- amorphous phase of Zn$_2$SiO$_4$, reaction Zn-O + CH3OH → Zn-OCH3 + H-O of one molecule with one Zn-O bond, at one 2.05 Å bond picked for a low transition state and for a low product, with the attacked Zn bonded to 4 O, and the leaving O to 1 Si and 2 Zn at angles of 121° and 122° to the bond, in the product: r2SCAN+rVV10 (remark: a learned potential made the glass; other bonds change too) Bader charge on Zn at the site of attack 1.37 e, partial charge (Bader) on the leaving O -1.44 e, Bader charge on the O atom of the molecule -1.20 e, atoms-in-molecules (AIM) net charge of the transferred hydrogen 0.65 e